Simulation summary

SbSeBr (space group P3m1) | AFQMC | cohesive energy (E_coh): 2.700 eV atom⁻¹
MgCdZnS3 (space group Cm) | AFQMC | cohesive energy (E_coh): 3.352 eV atom⁻¹
KAlSiO4 (space group I-4) | AFQMC | cohesive energy (E_coh): 5.936 eV atom⁻¹
AlPS2Se2 (space group P1) | AFQMC | cohesive energy (E_coh): 3.643 eV atom⁻¹
rock-salt BaO (space group Fm-3m) | AFQMC | cohesive energy (E_coh): 5.107 eV atom⁻¹; vs measured: cohesive energy 5.09 eV per atom
CaCu2Se2 (space group P-3m1) | AFQMC | cohesive energy (E_coh): 3.781 eV atom⁻¹
CsPN2 (space group Fd-3m) | AFQMC | cohesive energy (E_coh): 3.986 eV atom⁻¹
B3 BeSe | AFQMC | cohesive energy (E_coh): 4.086 eV atom⁻¹; vs measured: cohesive energy 725 kJ/mol (heats of formation)
CdAlSbSe (space group R3m) | AFQMC | cohesive energy (E_coh): 3.073 eV atom⁻¹
KH (space group R3m) | AFQMC | cohesive energy (E_coh): 1.844 eV atom⁻¹; vs measured: KH (Fm-3m): cohesive energy 1.89 eV per atom
InGaBP3 (space group Cm) | AFQMC | cohesive energy (E_coh): 3.958 eV atom⁻¹
MgZnSe2 (space group R-3m) | AFQMC | cohesive energy (E_coh): 3.067 eV atom⁻¹
InAlBP3 (space group Cm) | AFQMC | cohesive energy (E_coh): 4.137 eV atom⁻¹
ZnGaAsS (space group R3m) | AFQMC | cohesive energy (E_coh): 3.273 eV atom⁻¹
MgHgSe2 (space group P-4m2) | AFQMC | cohesive energy (E_coh): 2.706 eV atom⁻¹
CsAlH4 (space group F-43m) | AFQMC | cohesive energy (E_coh): 2.571 eV atom⁻¹
AlBrI2 (space group Cm) | AFQMC | cohesive energy (E_coh): 2.883 eV atom⁻¹
CsSiO6I (space group P312) | AFQMC | cohesive energy (E_coh): 4.094 eV atom⁻¹
SrMgO2 (space group I4_1/amd) | AFQMC | cohesive energy (E_coh): 4.990 eV atom⁻¹
BaCaSbH (space group P-6m2) | AFQMC | cohesive energy (E_coh): 3.196 eV atom⁻¹
B7NP6 (space group R3) | AFQMC | cohesive energy (E_coh): 5.325 eV atom⁻¹
CsRbLi2Se2 (space group P4mm) | AFQMC | cohesive energy (E_coh): 3.075 eV atom⁻¹
KBaAs (space group F-43m) | AFQMC | cohesive energy (E_coh): 2.814 eV atom⁻¹
SrZnBiH (space group P3m1) | AFQMC | cohesive energy (E_coh): 2.583 eV atom⁻¹
InHF2 (space group C2/m) | AFQMC | cohesive energy (E_coh): 3.337 eV atom⁻¹
Sr2SBr2 (space group R-3m) | AFQMC | cohesive energy (E_coh): 4.263 eV atom⁻¹
wurtzite GaN (space group P63mc) | AFQMC | cohesive energy (E_coh): 4.605 eV atom⁻¹; vs measured: cohesive energy 206 kcal/mol
InSbO4 (space group P2_1/c) | AFQMC | cohesive energy (E_coh): 4.434 eV atom⁻¹
CsRbH2Br4 (space group I422) | AFQMC | cohesive energy (E_coh): 2.662 eV atom⁻¹
SrZnNCl (space group Cm) | AFQMC | cohesive energy (E_coh): 3.332 eV atom⁻¹
GaAlBAs3 (space group Imm2) | AFQMC | cohesive energy (E_coh): 3.787 eV atom⁻¹
B2 SrTe | AFQMC | cohesive energy (E_coh): 3.759 eV atom⁻¹; vs measured: SrTe (Fm-3m): cohesive energy 660 kJ/mol (heats of formation)